Simulation summary

According to PBE0@PBE, a trigonal B<sub>3</sub>PAsSb(11-20) slab (P3m1) (film thickness 6.8 Å) has a theoretical lowest direct bandgap of 1.940 eV. According to MACE-MPA-0 (machine-learned potential), an orthorhombic Pb<sub>3</sub>S<sub>2</sub>Se(0 0 1) slab (Immm) (film thickness 6.3 Å) has a surface formation energy of 0.5 J m-2. According to DFT (r2SCAN), a (1 1 0)-oriented surface of cubic diamond (C) (6.3 Å film with H-terminated surfaces) has a film thickness t between the outermost non-hydrogen atom centers of 4.989 angstrom and a minimum pair distance r<sub>min</sub> (H atoms omitted) of 1.522 angstrom. According to DFT (PBE), trigonal GaAlNAs (P3m1) has a cell length a of 3.616 angstrom, a cell parameter along the c axis of 6.028 angstrom, a crystallographic density D<sub>x</sub> of 4.515 g/cm³, a ⟨d<sub>NN</sub>⟩ of 2.077 angstrom and a shortest interatomic distance of 1.890 angstrom.